Simulation summary

DFT (PBEsol) predicts that Zr2WIn (P4/mmm) has a bulk modulus of 132 GPa.